Calculated properties

CaLa2CrO6 (space group R-3), Cl substituting for O, 1 in 18 by GGA-PBEsol → DOS within ~0.4 eV of E_F 0.329 states/eV per atom, degree of spin polarisation around E_F 100 %, net magnetic moment of the simulation cell (spin only) 7 μB, largest on-site spin moment 2.042 μB
CdIn8 (space group I4/mmm) by GGA-PBEsol → volume 24.7 Å^3/atom
scheelite-type ScVO4 (space group I4_1/a), Nb replacing Sc (Nb_Sc), 1 out of 8 by r2SCAN+D3(BJ)-ATM → net magnetic moment of the simulation cell (spin only) 2 μB, largest on-site spin moment 0.741 μB
Zr2CoPt3Si4 (space group P-4m2), neutral Si vacancy (site 2 of 3), 40-atom cell by HSE (remark: doubtful) → net magnetic moment of the simulation cell (spin only) 4.02 μB
cabriite (Pd2CuSn) by HSEsol+SOC → DOS within ~0.4 eV of E_F 0.356 states/eV per atom
Zr2TaNbN4 (space group P3m1), neutral B interstitial, 32-atom cell, from the pure elements by r²SCAN → defect formation energy 4.16 eV
Ba2ZnSi3 (space group Fmmm), Al replacing Zn (Al_Zn), 1 out of 4 by r2SCAN-L → DOS within ~0.4 eV of E_F 0.420 states/eV per atom
Ti3WMo2B4 (space group Amm2), neutral B-site vacancy (V_B) (site 1 of 3), 30-atom simulation cell by r²SCAN → DOS within ~0.4 eV of E_F 0.417 states/eV per atom